Computed values

Q: What does HSEsol give for LiYAuIn (F-43m) (on the lattice of LiYAuAl)?
A: The calculated band gap is 0.39 eV.

Q: What does GLLB-SC give for orthorhombic Ga₅AlSb₆ (Pmm2)?
A: The calculated band gap is 0.54 eV.

Task: estimate the HISS result for trigonal Ta₃ZrVN₅ (P3m1) (on the lattice of Ta3NbVN5).
Answer: calculated band gap 0.00 eV

Q: What does rSCAN give for hexagonal NbRu₂ (P6₃/mmc) (on the lattice of MoRu2)?
A: The calculated band gap is 0.00 eV.

Task: estimate the r²SCAN result for tetragonal Ag₄SnSb (P4/mmm) (+1.5% biaxial strain in the (110) plane).
Answer: calculated band gap 0.00 eV

Task: estimate the vdW-DF result for monoclinic K₃BAs₂ (C2/c).
Answer: calculated band gap 1.36 eV

Q: What does DSH give for Al2BAs3 (I-4m2) (+0.75% biaxial strain in the (001) plane)?
A: The calculated band gap is 1.58 eV.

Task: estimate the HSE12s result for tetragonal Ba₄Mg₄Cu₃Ag (I4mm).
Answer: calculated band gap 0.00 eV

Q: What does DFT-LDA give for Mg4SeTe3 (Pm)?
A: The calculated band gap is 1.86 eV.

Q: What does HSEsol give for monoclinic Zr₂RhGe (P2₁/m)?
A: The calculated band gap is 0.00 eV.

Task: estimate the M06-SX result for hexagonal ordered Si₀.₅Sn₀.₅ (P6̄m2) (+2% biaxial strain in the (0001) plane, other dimensions held).
Answer: calculated band gap 0.40 eV

Q: What does HSE12 give for tetragonal Ni₅SiP (P4/mmm)?
A: The calculated band gap is 0.00 eV.

Q: What does QSGW give for zinc-blende ZnS (F-43m) (-0.8% biaxial strain in the (110) plane)?
A: The calculated band gap is 4.16 eV.
Experimentally, unstrained ZnS (zincblende, F-43m) has a band gap of 3.8 eV (direct).

Q: What does rev-vdW-DF2 give for famatinite Cu3SbS4 (I-42m) (+2% uniaxial strain along [100], other dimensions held)?
A: The calculated band gap is 0.00 eV.
In the lab, unstrained Cu3SbS4 (famatinite, I-42m) shows a band gap of 0.74 eV (298 K).

Q: What does HSE give for Ca2Cu2PAs (P-6m2) (+1.6% uniaxial strain along [1-100])?
A: The calculated band gap is 0.61 eV.

Q: What does r²SCAN give for trigonal KCaBiI₆ (P312) (-0.8% biaxial strain in the (0001) plane)?
A: The calculated band gap is 3.21 eV.

Task: estimate the optPBE-vdW result for monoclinic zirconium triselenide (P2₁/m).
Answer: calculated band gap 0.34 eV
When it is measured, the optical gap is 1.2 eV (ZrSe3 type, optical absorption).

Task: estimate the HSE result for cubic MgRuIrSn (F4̄3m).
Answer: calculated band gap 0.00 eV

Task: estimate the N12-SX result for orthorhombic ordered Sc₀.₇₅Ga₀.₂₅N (Cmmm).
Answer: calculated band gap 1.57 eV

Q: What does HSE give for monoclinic Sr₂PN (Cm)?
A: The calculated band gap is 0.00 eV.

Task: estimate the WC result for tetragonal CeSnO₄ (P4/mmm) (-3% biaxial strain in the (001) plane).
Answer: calculated band gap 0.93 eV

Q: What does HISS give for orthorhombic Hf₂ZrWN₄ (Pmm2)?
A: The calculated band gap is 0.00 eV.

Task: estimate the HISS result for hexagonal RuAu₃ (P6̄m2).
Answer: calculated band gap 0.00 eV

Task: estimate the HSE result for orthorhombic TiNbTaC₃ (Imm2).
Answer: calculated band gap 0.00 eV